DFT results

Task: estimate the RPBE result for a single Sn adatom on Cu(111) (remark: the same calculation in r2SCAN+rVV10 missed its lab check on metal adatoms).
Answer: adatom binding energy relative to the free atom (negative = bound) -2.833 eV

Q: What does r²SCAN+rVV10 give for Mo/Au(111) (single adatom, 3% biaxial tensile strain) (remark: this method missed its lab check on metal adatoms; the adatom is metastable, as it's lower once it enters or rearranges the surface; functionals disagree on its spin)?
A: The adatom binding energy relative to the free atom (negative = bound) is -2.687 eV.

Q: What does HSE06+D3(BJ)//r²SCAN+rVV10 give for a single F adatom on clean InP(110) (remark: not checked against measurements)?
A: The adatom binding energy relative to the free atom (negative = bound) is -3.117 eV.

Task: estimate the r²SCAN+rVV10 result for a single Bi adatom on Rh(111) (remark: this method missed its lab check on metal adatoms; the slab's magnetism may be an artefact).
Answer: adatom binding energy relative to the free atom (negative = bound) -4.335 eV